First-principles data

Crystal & Symmetry & Case & Method & Result \\
\hline
AsRhZr & F-43m & neutral Zr-on-Rh antisite (ZrRh), 24-site supercell & PBEsol+DMFT & highest long-lived on-site d-electron moment in the paramagnetic (PM) phase 0.049 μ_B; largest instantaneous d-shell moment m_inst 1.189 μ_B \\
AlCrFeW (110) & F-43m & film thickness 8.3 Å & PBEsol+DMFT & highest long-lived on-site d-electron moment in the paramagnetic (PM) phase 3.061 μ_B; largest instantaneous d-shell moment m_inst 3.411 μ_B \\
cubic perovskite FeO3Sr & Pm-3m & In at the Fe position (InFe), substituted fraction x = 1/7 & PBEsol+DMFT & highest long-lived on-site d-electron moment in the paramagnetic (PM) phase 3.588 μ_B; largest instantaneous d-shell moment m_inst 3.765 μ_B \\
Ge6Nb2Ti (001) & C222 & film thickness 6.8 Å & PBEsol+DMFT & highest long-lived on-site d-electron moment in the paramagnetic (PM) phase 0.209 μ_B; largest instantaneous d-shell moment m_inst 1.776 μ_B; QP mass enhancement 1.118 \\
PtCoRh4Al6 & Amm2 & - & PBEsol+DMFT & highest long-lived on-site d-electron moment in the paramagnetic (PM) phase 0.223 μ_B; largest instantaneous d-shell moment m_inst 1.352 μ_B; QP mass enhancement 1.189 \\
Se4V5 & I4/m & - & PBEsol+DMFT & highest long-lived on-site d-electron moment in the paramagnetic (PM) phase 0.373 μ_B; largest instantaneous d-shell moment m_inst 1.940 μ_B \\
LaRhPtAl2 & P4/nmm & - & PBEsol+DMFT & highest long-lived on-site d-electron moment in the paramagnetic (PM) phase 0.019 μ_B; largest instantaneous d-shell moment m_inst 1.139 μ_B; QP mass enhancement 1.012 \\
Cu2Ni (10-11) & P-3m1 & film thickness 10.2 Å & PBEsol+DMFT & highest long-lived on-site d-electron moment in the paramagnetic (PM) phase 0.352 μ_B; largest instantaneous d-shell moment m_inst 1.006 μ_B; QP mass enhancement 1.960 \\
GeNi5 (110) & Cmme & film thickness 4.0 Å & PBEsol+DMFT & highest long-lived on-site d-electron moment in the paramagnetic (PM) phase 0.385 μ_B; largest instantaneous d-shell moment m_inst 1.034 μ_B; QP mass enhancement 2.411 \\
Co4Fe5 & I4/mmm & - & PBEsol+DMFT & highest long-lived on-site d-electron moment in the paramagnetic (PM) phase 2.162 μ_B; largest instantaneous d-shell moment m_inst 2.534 μ_B \\
Al4Co4Ni4CuAg3 & Immm & - & PBEsol+DMFT & highest long-lived on-site d-electron moment in the paramagnetic (PM) phase 0.632 μ_B; largest instantaneous d-shell moment m_inst 1.482 μ_B; QP mass enhancement 1.950 \\
Mg2RhSr (001) & Cmcm & film thickness 4.0 Å & PBEsol+DMFT & highest long-lived on-site d-electron moment in the paramagnetic (PM) phase 0.024 μ_B; largest instantaneous d-shell moment m_inst 0.829 μ_B; QP mass enhancement 1.018 \\
MnB & Cmcm & (100) surface, 7.3 Å film & PBEsol+DMFT & highest long-lived on-site d-electron moment in the paramagnetic (PM) phase 3.443 μ_B; largest instantaneous d-shell moment m_inst 3.625 μ_B \\
CrN3Zr2 & Immm & - & PBEsol+DMFT & highest long-lived on-site d-electron moment in the paramagnetic (PM) phase 2.618 μ_B; largest instantaneous d-shell moment m_inst 2.975 μ_B \\
Co2Fe9Pt & P4/mmm & - & PBEsol+DMFT & highest long-lived on-site d-electron moment in the paramagnetic (PM) phase 2.173 μ_B; largest instantaneous d-shell moment m_inst 2.543 μ_B \\
Mn4ScTi & F-43m & neutral Ti-on-Sc antisite (TiSc), 24-site supercell & PBEsol+DMFT & highest long-lived on-site d-electron moment in the paramagnetic (PM) phase 0.840 μ_B; largest instantaneous d-shell moment m_inst 2.232 μ_B \\
CaPd9Zr2 & P4/mmm & Mo at the Zr position (MoZr), substituted fraction x = 1/4 & PBEsol+DMFT & highest long-lived on-site d-electron moment in the paramagnetic (PM) phase 0.566 μ_B; largest instantaneous d-shell moment m_inst 1.982 μ_B \\
Ti6N & P-31m & - & PBEsol+DMFT & highest long-lived on-site d-electron moment in the paramagnetic (PM) phase 0.150 μ_B; largest instantaneous d-shell moment m_inst 1.635 μ_B; QP mass enhancement 1.239 \\
Al4CuMo & P4/mmm & - & PBEsol+DMFT & highest long-lived on-site d-electron moment in the paramagnetic (PM) phase 0.269 μ_B; largest instantaneous d-shell moment m_inst 1.801 μ_B \\
CoNi5 (110) & P4/mmm & film thickness 3.5 Å & PBEsol+DMFT & highest long-lived on-site d-electron moment in the paramagnetic (PM) phase 1.597 μ_B; largest instantaneous d-shell moment m_inst 1.847 μ_B \\
CrIr5 (010) & Cmmm & film thickness 17.0 Å & PBEsol+DMFT & highest long-lived on-site d-electron moment in the paramagnetic (PM) phase 0.715 μ_B; largest instantaneous d-shell moment m_inst 2.133 μ_B; QP mass enhancement 1.243 \\
Ag4ScTi & P4/mmm & Pt at the Ag position (PtAg) (next to 5 Ag, 4 Sc and 1 Ti), substituted fraction x = 1/16 & PBEsol+DMFT & highest long-lived on-site d-electron moment in the paramagnetic (PM) phase 0.634 μ_B; largest instantaneous d-shell moment m_inst 1.784 μ_B \\
S7Se3Sn3Zr2 & P1 & Nb at the Zr position (NbZr) (next to 6 S), substituted fraction x = 1/4 & PBEsol+DMFT & highest long-lived on-site d-electron moment in the paramagnetic (PM) phase 0.552 μ_B; largest instantaneous d-shell moment m_inst 1.671 μ_B \\
Co4Ga5Rh (110) & P4/mmm & film thickness 4.1 Å & PBEsol+DMFT & highest long-lived on-site d-electron moment in the paramagnetic (PM) phase 0.754 μ_B; largest instantaneous d-shell moment m_inst 1.530 μ_B; QP mass enhancement 2.415 \\
Cr3Cu2S8Sb & R-3m & Fe at the Cu position (FeCu), substituted fraction x = 1/4 & PBEsol+DMFT & highest long-lived on-site d-electron moment in the paramagnetic (PM) phase 2.977 μ_B; largest instantaneous d-shell moment m_inst 3.233 μ_B \\
NiRu2 & Cmcm & - & PBEsol+DMFT & highest long-lived on-site d-electron moment in the paramagnetic (PM) phase 0.150 μ_B; largest instantaneous d-shell moment m_inst 1.581 μ_B; QP mass enhancement 1.326 \\
FePd2Al4 & R-3m & - & PBEsol+DMFT & highest long-lived on-site d-electron moment in the paramagnetic (PM) phase 0.411 μ_B; largest instantaneous d-shell moment m_inst 1.725 μ_B; QP mass enhancement 1.368 \\
Co5Si3 & P63/mcm & - & PBEsol+DMFT & highest long-lived on-site d-electron moment in the paramagnetic (PM) phase 0.375 μ_B; largest instantaneous d-shell moment m_inst 1.407 μ_B \\
Y6FeSn2 & P-62m & - & PBEsol+DMFT & highest long-lived on-site d-electron moment in the paramagnetic (PM) phase 0.329 μ_B; largest instantaneous d-shell moment m_inst 1.929 μ_B; QP mass enhancement 1.075 \\
S8TaV2W & P-6m2 & Cl at the S position (Cl_S) (site 4 of 4), substituted fraction x = 1/24 & PBEsol+DMFT & highest long-lived on-site d-electron moment in the paramagnetic (PM) phase 0.595 μ_B; largest instantaneous d-shell moment m_inst 1.862 μ_B \\
FePt4 & I4/m & - & PBEsol+DMFT & highest long-lived on-site d-electron moment in the paramagnetic (PM) phase 2.816 μ_B; largest instantaneous d-shell moment m_inst 2.977 μ_B \\
Au4Mo & I4/m & - & PBEsol+DMFT & highest long-lived on-site d-electron moment in the paramagnetic (PM) phase 1.698 μ_B; largest instantaneous d-shell moment m_inst 2.464 μ_B \\